Simulation summary

r2SCAN run on Cu2SrSi (R-3m, no. 166) finished: V/N = 20 Å3/atom